Calculated properties

1. KPb₂BiSe₄ in No. 166, neutral missing lead atom (v_Pb): r2SCAN meta-GGA change in net spin moment caused by a single vacancy 0.00 μ_B
2. K2BaHfW2O9 in P3m1, neutral O vacancy: r2SCAN meta-GGA change in net spin moment caused by a single vacancy 1.09 μ_B
3. Pt₃In₂ in No. 62, neutral missing platinum atom (v_Pt): r2SCAN meta-GGA change in net spin moment caused by a single vacancy 0.00 μ_B
4. HoIrGe in No. 62, neutral missing holmium atom (v_Ho): r2SCAN meta-GGA (remark: 4f moments left out) change in net spin moment caused by a single vacancy 0.00 μ_B
5. CoAl₂O₄ (cobalt aluminum oxide) in No. 227, neutral missing oxygen atom (v_O): r²SCANh change in net spin moment caused by a single vacancy 0.00 μ_B
6. KPtO₃ in No. 201, neutral missing oxygen atom (v_O): r2SCAN meta-GGA change in net spin moment caused by a single vacancy -0.84 μ_B
7. Cd₃(BO₃)₂ (cadmium orthoborate) in No. 58, neutral missing cadmium atom (v_Cd): r2SCAN meta-GGA change in net spin moment caused by a single vacancy 1.83 μ_B
8. Mg₂CdSb₂ in No. 73, neutral missing magnesium atom (v_Mg): r2SCAN meta-GGA change in net spin moment caused by a single vacancy 0.00 μ_B
9. TaNi₁₃Pd₂Al₄ in No. 84, neutral missing aluminum atom (v_Al): r2SCAN meta-GGA change in net spin moment caused by a single vacancy 2.37 μ_B
10. Y₄CuAu₃Si₄ in No. 194, neutral missing copper atom (v_Cu): r2SCAN meta-GGA change in net spin moment caused by a single vacancy 0.00 μ_B
11. Bi2Te3 in R-3m, neutral Bi vacancy: r²SCAN+rVV10 change in net spin moment caused by a single vacancy 0.00 μ_B
12. Ca₇CuAl₁₇Se₃₂ in No. 1, neutral missing aluminum atom (v_Al): r2SCAN meta-GGA (remark: unsure) change in net spin moment caused by a single vacancy 0.00 μ_B